Computed values

We ran DFT-HSE06 on the neutral V_Hf defect (site 2 of 2) in tetragonal ScHf3Ir12 intermetallic (P4/mmm, no. 123) (32-atom cell, chemical potentials of the pure elements) (remark: doubtful: it includes the strain energy of another functional's geometry) and found that its E_form is 6.9 eV.
When the neutral C_i defect in orthorhombic Cu2Zn3 intermetallic (Fdd2, no. 43) (supercell of 30 atoms, under zinc-rich conditions) is calculated with MACE-MPA-0 (machine-learned potential), the E_form is 2.8 eV.
When the neutral C_Si defect in Ti2CSi MAX phase (32-atom cell, chemical potentials of the pure elements) is calculated with DFT-HSE06 (remark: doubtful: it includes the strain energy of another functional's geometry), the E_form is 3.1 eV.
We ran vdW-DF2 on the neutral V_Nb defect in monoclinic potassium aluminum niobium oxide KAl2NbO6 (C2/c, no. 15) (40-atom cell, chemical potentials of the pure elements) (remark: doubtful: it includes the strain energy of another functional's geometry) and found that its E_form is 14.9 eV.